Calculated properties

compound	space group	case	method	remark	result
amorphous indium-zinc oxide (5:1 In:Zn)	-	O atom (bonded to 4 In at 2.11 to 2.28 Å), quenched sample no. 5, free of defects	r²SCAN	such values missed their lab check; a learned potential made the glass	quadrupole coupling C_Q of ¹⁷O 1.90 MHz; field-gradient asymmetry η 0.44
amorphous Al$_{2}$O$_{3}$ with 7.2 OH groups/nm²	-	C atom (bonded to N and 3 C; C-N 1.44 Å, C-C 1.53 to 1.54 Å) of intact adsorbed Mo(NtBu)2(NMe2)2, adsorbed at an areal density of 0.45/nm²	HSE06 ΔSCF on r²SCAN+rVV10 geometries	not checked against measurements; one small patch, and a learned potential made the glass; the surface is metastable, as it has a lower form; at best metastable, as a reacted form is lower; a bond of the surface opens	core-level C 1s binding-energy shift (relative to C bonded to N and 3 C in gaseous Mo(NtBu)2(NMe2)2) 0.78 eV
reaction SiH3CH3* → CH3* + SiH3* on Si-terminated MnP-type RhSi(011) (axes b < a < c) precovered with 8.8 CH3 per nm²	-	slab cell with a surface area of 1.58 nm²	harmonic transition-state theory on RPBE//rev-vdW-DF2	the layer rearranges into a lower form than its reference; the layer has a lower arrangement that the search missed; counts from the reactant's rearranged layer; the top may be too high, as its layer is in a higher form than the reactant's; the search may have missed a lower arrangement of the layer; only an estimate, as no saddle converged; the reactant is unbound in this method, so this means little	log10 of the forward rate constant in s⁻¹ (200 °C) -34.2; log10 of the forward rate constant in s⁻¹ (300 °C) -26.3; log10 of the forward rate constant in s⁻¹ (400 °C) -20.7
TiSi$_{2}$	Fddd	diffusion of interstitial phosphorus, at rest P takes a site of Si and pushes that atom out, with a the shortest axis and c the longest, at the highest saddle for diffusion along [100], P next to 4 Si and 5 Ti, host Si displaced off the lattice sites	r²SCAN	rough, from a coarse k-mesh	relaxation volume 16.7 Å³
[GaBr$_{2}$(H$_{2}$O)$_{4}$]⁺ cation in water	-	singlet with an octahedral ligand arrangement	B3LYP-D4/C-PCM with no outer waters	-	highest harmonic wavenumber 3786 cm-1
H_i close to the Si(001)–HfO$_{2}$ boundary	-	0.1 Å into the amorphous HfO2 from interface 2, the lower (001) face of Si against HfO2, bonded to 2 Si at charge +1, bonded to 1 Si at charge -1	TASK	one site in one model; shallow levels aren't counted	stable charge with the Fermi level at the VBM of Si 1 e; stable charge with the Fermi level at the CBM of Si -1 e
a-Al$_{2}$O$_{3}$/a-Si$_{3}$N$_{4}$ interface with a nearby nitrogen vacancy	-	4.1 Å into a-Si$_{3}$N$_{4}$ from interface 2, 2 Si neighbors, E$_{F}$ = E$_{VBM}$(a-Si$_{3}$N$_{4}$), N$_{2}$ molecule reference	r²SCAN	one site in one model; not checked against measurements	formation energy (charge +1) 0.57 eV; formation energy (charge 0) 2.62 eV; formation energy (charge -1) 5.00 eV
cubic In$_{2}$O$_{3}$	-	Mg$_{In}$–Zr$_{In}$ complex, charge +1, spin 1/2, on the In site with 6 O at a mean 2.18 Å and the In site with 6 O at a mean 2.19 Å, about C1 symmetry, nucleus: In with 5 O at 2.09 to 2.19 Å, 2.58 Å from the atom with the most spin	DD-PBE0 on HSE06 geometries	the isotropic part lacks core polarization	isotropic ¹¹⁵In hyperfine coupling a -211 MHz; axial ¹¹⁵In hyperfine coupling b (A∥ = a + 2b) 1.67 MHz
α-cristobalite SiO2(101) with 4.9 single silanols per nm²	-	reaction O-Cu(dmap)* + N2H4 → O-Cu(NHNH2)* + Hdmap (co-reactant's ligand exchange; following O-H* + Cu(dmap)2 → O-Cu(dmap)* + Hdmap; the grafted Cu is bonded to one O and one OH of the surface; dmap = 1-dimethylamino-2-propoxo), 1.63 nm² cell	ωB97M-V//r²SCAN+rVV10	not checked against measurements; the reference surface relaxed to a lower form	adsorption energy before reaction (negative if bound) -0.92 eV; reaction energy (from the separated reactants to the separated products) 1.17 eV; reaction energy (from the separated reactants to the separated products, at the best site found) 0.80 eV; reaction energy (from the separated reactants to the adsorbed products, before desorption) 0.24 eV; desorption energy of the gaseous product 0.93 eV
ligand-exchange pathway from Ru(CH$_{3}$)$_{2}$Cl$_{2}$ + Al(CH$_{3}$)$_{3}$ to Ru(CH$_{3}$)$_{3}$Cl + Al(CH$_{3}$)$_{2}$Cl in the gas phase	-	-	PBE0-D3(BJ) on a saddle from the learned potential OrbMol-v2	not checked against measurements; DFT didn't confirm this saddle	transition-state electronic energy relative to the separated reactants (singlet path) -41.4 kJ/mol
(111) surface of platinum with 25% of its fcc hollows occupied by oxygen in a 2×2 superstructure	-	surface O atom (bonded to Pt, and to Ru of the adsorbate; 0.9 Å above the adsorbate-free surface's top heavy atom) beside the adsorbed product of the step RuCp2 → Ru(C5H5)* + C5H5*, adsorbed at an areal density of 0.94/nm²	RPBE ΔSCF on r²SCAN+rVV10 geometries	its lab check passed, but had no case like this; the program warned about the relaxation's electronic state; the product may have lower forms	core-level O 1s binding energy (from the Fermi level, calibrated to one measured line) 529.66 eV
atomic Cl on Si-terminated tetragonal MoSi$_{2}$(112) with 2.4 (CH$_{3}$)$_{3}$CN per nm² preadsorbed	-	slab cell with a surface area of 1.65 nm²	rev-vdW-DF2	-	net Bader charge on the adsorbate -0.74 e; work function change on adsorption 0.19 eV; highest harmonic wavenumber of the adsorbate 253 cm-1
a free-standing (100) film of 6 cation layers cut from polar orthorhombic (Pca21) ZrO2	-	polar axis c, 1×2 cell, bare, doped with 2 Ga for Zr and 1 O vacancy per 51 Å² cell, dopants in the outermost cation layer	one-shot HSE06 on r²SCAN+rVV10 orbitals and geometries	not checked against measurements; the doped film is only metastable	solution energy (taking up β-Ga2O3 and giving off monoclinic ZrO2) -0.146 eV per Ga
amorphous gallium-zinc oxide (2:1 Ga:Zn)	-	O atom (bonded to 3 Ga and 1 Zn; to 2 Ga and 1 Zn without the defect; 3.30 Å from the defect) at interstitial H (charge -1; as H on metal; nearest metals Zn at 1.6 Å, Ga at 1.9 Å, Ga at 2.9 Å, Ga at 2.9 Å and Ga at 3.0 Å)	HSE06 on r²SCAN geometries	such values missed their lab check; a learned potential made the glass; usually not the lowest form at this charge	quadrupole coupling C_Q of ¹⁷O -4.18 MHz
a-InGaZnO (In:Ga:Zn = 2:1:3)	-	O atom (bonded to 2 In, 1 Ga and 1 Zn at 1.83 to 2.42 Å), quenched sample no. 7, free of defects	HSE06 on r²SCAN geometries	such values missed their lab check; a learned potential made the glass	quadrupole coupling C_Q of ¹⁷O -2.67 MHz
AlN	-	Ag$_{Al}$ defect, charge 0, spin 1, about C1 symmetry, nucleus: Al with 4 N at 1.87 to 1.89 Å, 1.87 Å from the atom with the most spin, the higher in axial coupling's size of 2 such	r²SCAN on HSE06 geometries	the isotropic part lacks core polarization	isotropic ²⁷Al hyperfine coupling a -10.0 MHz; axial ²⁷Al hyperfine coupling b (A∥ = a + 2b) 0.42 MHz
MgCl$_{2}$(10$\bar{1}$4) surface	-	ligand transfer Cl* + CF3COOH → CF3COO* + HCl, which hands CF3COO to a top Mg atom (originally bonded to 5 Cl), 1.56 nm² slab cell	ωB97M-V//r²SCAN+rVV10	not checked against measurements	adsorption energy before reaction (negative if bound) -1.00 eV; reaction energy (from the separated reactants to the separated products) -0.08 eV; reaction energy (from the separated reactants to the adsorbed products, before desorption) -0.50 eV; desorption energy of the gaseous product 0.42 eV; reaction energy (from the separated reactants to the separated products, in the surface's lowest form found) -0.20 eV
a-InGaZnO (In:Ga:Zn = 2:3:1)	-	O atom (bonded to 2 In and 1 Ga; 3.28 Å from the defect) at an O vacancy (charge 0; the missing O was bonded to 2 In and 2 Ga; nearest metals Ga at 1.7 Å, In at 1.9 Å, Ga at 2.6 Å, In at 2.7 Å and Ga at 3.6 Å)	HSE06 on r²SCAN geometries	such values missed their lab check; a learned potential made the glass	quadrupole coupling C_Q of ¹⁷O 5.58 MHz
isolated Co adatom at the A step of stepped Zn(0001) (square microfacet)	-	-	r²SCAN+rVV10	the adatom is metastable, as it's lower once it enters or rearranges the surface	distance to the nearest Zn atom (at the step's foot) 2.46 Å; Bader charge (at the step's foot) 0.03 e; magnitude of its Hirshfeld spin moment (at the step's foot) 2.03 μB
amorphous In-Ga-Zn oxide (In:Ga:Zn = 1:4:1)	-	O atom (bonded to 1 In and 2 Ga; to 2 In and 2 Ga without the defect; 2.57 Å from the defect) at an O vacancy with one H 2.5 Å away (charge +1; as H on metal; the missing O was bonded to 3 Ga; the metals nearest to the vacant site are Ga at 1.8 Å, Ga at 2.2 Å, Ga at 2.3 Å, Zn at 2.8 Å and Ga at 3.1 Å)	LAK on r²SCAN geometries	such values missed their lab check; a learned potential made the glass	quadrupole coupling C_Q of ¹⁷O 3.65 MHz
rutile GeO$_{2}$	-	Cr$_{Ge}$ defect, total magnetization (μB): 1 for q = +1, 2 for q = 0	r²SCAN	one charge would lose its carrier to a band; such values missed their lab check	effective phonon energy (charge +1, along the +1/0 configuration coordinate) 64 meV; relaxation energy (charge 0, from the geometry of charge +1) 0.69 eV; Huang Rhys factor (charge 0, from the geometry of charge +1) 9.0; effective phonon energy (charge 0, along the +1/0 configuration coordinate) 67 meV; emission width at 0 K (electron capture at charge +1) 0.55 eV
clean Si(100)-p(2×2) with buckled dimers	-	one impact of a neutral 25 eV Xe atom, at normal incidence, aiming point 0.1 Å from the highest Si atom, line of incidence 0.10 Å from surface Si and 1.82 Å from Si at a depth of 1.4 Å, substrate at 0 K, depths relative to the highest substrate atom, positive into the substrate	r²SCAN molecular dynamics	one trajectory, not a mean	kinetic energy of the slab (at 551.4 fs) 4.81 eV; kinetic energy of the slab (at 593.4 fs) 4.83 eV
gaseous GeCl3(hfac)⁺	-	doublet, cation of: trichloro(hexafluoroacetylacetonato)germane	ωB97X-D3(BJ)	-	zero-point energy 1.922 eV
ordered Ga$_{0.75}$Al$_{0.25}$P	P$\bar{4}$3m	Cr$_{Ga}$ defect, ordered alloy	HSE06	this method missed its lab check	highest stable charge 1 e
dissociation of adsorbed Ir(cyclo[C(CH$_{2}$)CHCHCHCH]) into adsorbed Ir and adsorbed cyclo[C(CH$_{2}$)CHCHCHCH] on Ir(211) precovered with 3.7 O per square nanometre	-	slab cell with a surface area of 1.09 nm²	harmonic transition-state theory on r²SCAN+rVV10//rev-vdW-DF2	the same calculation in rev-vdW-DF2 missed its lab check on clean surfaces' barriers; the barrier may be far too high, as the path may not begin at the reactant's lowest pose; the layer rearranges into a higher form than its reference, and a lower one may exist; DFT didn't follow the whole path	log10 of the forward rate constant in s⁻¹ (200 °C) -6.2; log10 of the forward rate constant in s⁻¹ (300 °C) -2.9; log10 of the forward rate constant in s⁻¹ (400 °C) -0.7; log10 of the backward rate constant in s⁻¹ (300 °C, per site at unit coverages) 0.4
amorphous indium-gallium oxide (1:5 In:Ga)	-	Ga atom (bonded to 4 O; 3.63 Å from the defect) at interstitial H (charge -1; as a hydroxyl; nearest metals Ga at 2.2 Å, Ga at 2.3 Å, In at 2.7 Å, Ga at 3.3 Å and Ga at 3.6 Å)	HSE06 on r²SCAN geometries	such values missed their lab check; a learned potential made the glass; the structure isn't a minimum in HSE06; it may ionize in a larger cell; metals trap two of the electrons, and in HSE06 such forms are almost never as stable as charge +1	quadrupole coupling C_Q of ⁷¹Ga -16.2 MHz
gaseous Ni(C2H4)	-	name: (ethylene)nickel	binary-encounter-Bethe (BEB) theory on G0W0 levels//ωB97X-D3(BJ)	not checked against measurements	total electron-impact ionization cross section at 50 eV 10.9 Å²; total electron-impact ionization cross section at 70 eV 11.6 Å²; total electron-impact ionization cross section at 100 eV 11.7 Å²; total electron-impact ionization cross section at 200 eV 10.1 Å²; total electron-impact ionization cross section at 500 eV 6.62 Å²; total electron-impact ionization cross section at 1000 eV 4.24 Å²
F_i in a-Ga$_{2}$O$_{3}$	-	site where it relaxes to a fluoride ion in charge state -1, F coordinated to two Ga atoms at 1.89 and 1.97 Å, E$_{F}$ at the CBM, relative to ½F$_{2}$	DD-PBE0	a learned potential made the glass; not checked against measurements; one site in one model	formation energy (charge -1) -4.64 eV
Ru(0001), with a quarter layer of O in hcp hollows (2×2)	-	F atom (bonded to C) of intact adsorbed CF, coverage 0.99 per nm²	r²SCAN+rVV10	at best metastable, as a reacted form is lower	bond length F-C 1.32 Å; height above the adsorbate-free surface's top heavy atom 1.5 Å
gas-phase protolysis MoO2(acac)2 + CH3OH → MoO2(CH3O)(acac) + Hacac	-	Hacac: acetylacetone (enol), acac: acetylacetonate	PW6B95-D3(BJ)//ωB97X-D3(BJ)	the same calculation in ωB97M-V missed its lab check on transition metals' reaction enthalpies	reaction enthalpy at 298 K 22.3 kJ/mol
HfZrO4	Pc	N on O's site next to Sc on Hf's site, polar orthorhombic phase, Hf and Zr in alternate (001) planes, charge +3, spin 1/2, on the O site with 2 Hf and 1 Zr at a mean 2.11 Å, about C1 symmetry, nucleus: Sc with 6 O at 1.96 to 2.25 Å and 1 N at 2.29 Å, part of the defect, 2.29 Å from the atom with the most spin	r²SCAN on HSE06 geometries	not checked against measurements	quadrupole coupling eQVzz/h of ⁴⁵Sc -31.5 MHz
amorphous gallium-zinc oxide (1:2 Ga:Zn)	-	Zn atom (bonded to 4 O; 3.84 Å from the defect) (the lower in coupling of 2 such) at an O vacancy (charge 0; the missing O was bonded to 4 Zn; nearest metals Zn at 1.5 Å, Zn at 1.6 Å, Zn at 1.9 Å, Zn at 2.2 Å and Zn at 3.1 Å)	LAK on r²SCAN geometries	such values missed their lab check; a learned potential made the glass	quadrupole coupling C_Q of ⁶⁷Zn 24.6 MHz